Crystal	Symmetry	Theory	Remark	Result
Hf3Os2Bi2	I4/mmm	r2SCAN meta-GGA	-	atomic volume 22.3 Å3/atom
monoclinic Bi7Cu8P16TeSe48	C2	r2SCAN+D4	the magnetic order is undecided	largest atomic magnetic moment 0.27 μB; magnetization 0.01 T
tetragonal LiY3Sc4Si3Te	P4/nmm	r2SCAN meta-GGA	-	K0 64 GPa
cubic AcAs	Fm-3m	r2SCAN+rVV10	-	calculated density 7.59 g/cm³; energy above the convex hull of competing phases -429 meV atom⁻¹; cohesion energy 5.23 eV per atom